First-principles data

When the Pd2Al(0 1 0) surface [Pnma] (8.2 Å thick film) is calculated with EAM (force field) (remark: doubtful: this method may have relaxed the cell to another structure than the given one), the surface energy per unit area is 1.43 J m-2.

We ran DFT-LDA on a Bi dopant on a Se site (site 3 of 3) in In3GaTeSe3 [P3m1] (site fraction 1/12) and found that its calculated electronic gap between occupied and empty levels is 0.000 eV.

When SnSi4C5 [I-4m2] is calculated with HSE06@PBE, the calculated band gap Eg is 1.96 eV.

When the PbSi2Ge3(1 0 0) surface [I-4m2] (8.2 Å thick film) is calculated with DFT (PBE), the surface energy per unit area is 0.70 J m-2.